Within r²SCAN, rubidium lead copper fluoride (Rb2PbCuF6) (#87) is found to have a splitting between the top valence band and the next same-spin band of 0.58 eV.
Cs2Bi(CO3)2 (#12) was studied in r²SCAN, where its splitting between the top valence band and the next same-spin band equals 1.20 eV.
rubidium ruthenium sulfide (RbRuS2) (#15) was studied in r²SCAN+rVV10, where its splitting between the top valence band and the next same-spin band equals 0.27 eV.
C6H10EuN3O11P2 (#15) was studied in r²SCAN+rVV10, where its splitting between the top valence band and the next same-spin band equals 0.00 eV.
C3H7NNiO7 (#19) was studied in r²SCAN+U+rVV10, where its splitting between the top valence band and the next same-spin band equals 0.00 eV.
barium zinc manganese telluride (BaZnMnTe3) (#63) was studied in r²SCAN+rVV10, where its splitting between the top valence band and the next same-spin band equals 0.20 eV.
Within r²SCAN+U+rVV10, NaMnICl2 (#11) is found to have a splitting between the top valence band and the next same-spin band of 0.17 eV.
Zn2Al3CrO8 (R-3m) was studied in r²SCAN+U, where its splitting between the top valence band and the next same-spin band equals 0.03 eV.